Calculated properties

crystal, system, theory, remark, result
Se at the Σ9 (114)[1-10] symmetric tilt grain boundary in bcc Mo, one solute atom per 0.84 nm², r2SCAN meta-GGA, not checked against measurements, "segregation energy to the free surface, referenced to a substitutional solute in bulk Mo, most favourable site on either fracture surface (negative favours segregation) -4.83 eV"
Sb at the Mo(110)/TiN(001) coincidence interface, "1 solute per 0.84 nm², 12:10 surface unit cell match, twist angle 26.2°, TiN strain -1.9% and -4.1%", r2SCAN meta-GGA, "not checked against measurements; an idealized interface, with no sites tried inside the TiN; the fracture surfaces are metastable", "free-surface segregation energy of a substitutional solute in molybdenum, segregated to the Mo fracture surface (negative if bound) -3.34 eV"
"Nb at the Mo/β-Si3N4 coincidence phase boundary, (110) plane of Mo against (0001) plane of β-Si3N4", "1 solute per 1.05 nm², 15:2 surface unit cell match, twist angle 19.5°, Si3N4 strain 3.6% and 1.5%", r2SCAN meta-GGA, "not checked against measurements; an idealized interface, with no sites tried inside the Si3N4; the fracture surfaces are metastable; the parted face has a broken bond, near which the guest sits; includes a transfer of charge that parted faces wouldn't have", "ΔE_seg (free surface) for a solute moving from a bulk Mo substitutional site onto the Si3N4 fracture surface, negative if bound -1.46 eV"